crystal & symmetry & system & theory & remark & result \\
\hline
trigonal HfTiVN$_{3}$ & P3m1, trigonal & - & PBE & doubtful & density of electronic states g(E) within roughly 0.2 eV on either side of the Fermi level 0.514 states/eV per atom \\
hexagonal NbAs (niobium arsenide) & P6$_{3}$mc, hexagonal & - & r2SCAN & doubtful & density of electronic states g(E) within roughly 0.2 eV on either side of the Fermi level 0.487 states/eV per atom \\
Fe2GaSb & Pmn21 & - & vdW-DF-cx & - & density of electronic states g(E) within roughly 0.2 eV on either side of the Fermi level 0.633 states/eV per atom; spin polarisation near the Fermi level -24.50 %; largest local spin magnetic moment μ$_{spin}$ 2.050 Bohr magnetons \\
Hf2MoCN2 & P3m1 & in the Ti2MoCN2 lattice & LAK & - & density of electronic states g(E) within roughly 0.2 eV on either side of the Fermi level 0.287 states/eV per atom \\
rock-salt YS & Fm-3m & - & WC & - & density of electronic states g(E) within roughly 0.2 eV on either side of the Fermi level 0.457 states/eV per atom; mean Fermi speed 8.691 10⁵ m/s \\
hexagonal TiWN$_{2}$ & P$\bar{6}$m2, hexagonal & - & PBEsol & - & density of electronic states g(E) within roughly 0.2 eV on either side of the Fermi level 0.468 states/eV per atom; mean Fermi speed 2.469 10⁵ m/s \\
tetragonal SrInVO$_{4}$ & I4mm, tetragonal & - & SCAN & doubtful: a missing or small moment may come from starting with too little spin, or none & density of electronic states g(E) within roughly 0.2 eV on either side of the Fermi level 0.225 states/eV per atom \\
cubic SrAl$_{2}$ & Fd$\bar{3}$m, cubic & fixed BaAl$_{2}$ cell & WC & - & density of electronic states g(E) within roughly 0.2 eV on either side of the Fermi level 0.541 states/eV per atom \\
monoclinic CdCu$_{3}$O$_{4}$ & Pm, monoclinic & - & revTPSS & - & density of electronic states g(E) within roughly 0.2 eV on either side of the Fermi level 0.694 states/eV per atom \\
Cu2Sb3Sn & Amm2 & at 1.5 GPa & r2SCAN & - & density of electronic states g(E) within roughly 0.2 eV on either side of the Fermi level 0.375 states/eV per atom \\
monoclinic Al$_{2}$AsN & Cm, monoclinic & +1% biaxial strain parallel to (010), zero out-of-plane strain & r2SCAN & - & density of electronic states g(E) within roughly 0.2 eV on either side of the Fermi level 0.022 states/eV per atom; strain energy per atom 2.379 meV/atom; average in-plane stress (σ$_{xx}$ + σ$_{yy}$)/2 (tensile > 0) 2.468 GPa \\
orthorhombic ordered TiSe$_{0.5}$S$_{0.5}$ & Imm2, orthorhombic & - & LDA (VWN) & - & density of electronic states g(E) within roughly 0.2 eV on either side of the Fermi level 0.220 states/eV per atom; mean Fermi speed 2.369 10⁵ m/s \\